Simulation summary

Crystal & Space group & Functional & Energy of formation [eV/atom] \\
\hline
monoclinic Ba2 Ir1 O6 Pt1 & C2/m & DFT (r2SCAN) & -1.73 \\
hexagonal As3 Ba3 Sr2 & P6$_{3}$/mcm & r²SCAN+rVV10 & -1.27 \\